## CoB(100) surface [Pnma, no. 62], 12.9 Å thick film
DFT-PBE results
γ_surf: 3.03 J m⁻²

## MoTaCN(112̄0) surface [P3m1, no. 156], 5.9 Å thick film
revPBE results
remark: doubtful: it includes the strain energy of another functional's geometry
γ_surf: 2.23 J m⁻²

## In₂CuAu(101̄0) surface [P3̄m1, no. 164], 14.6 Å thick film
DFT-PBEsol results
γ_surf: 0.83 J m⁻²

## alpha-MoB₂(112̄0) surface, 6.0 Å thick film
r²SCAN+SOC results
remark: doubtful: it includes the strain energy of another functional's geometry
γ_surf: 2.20 J m⁻²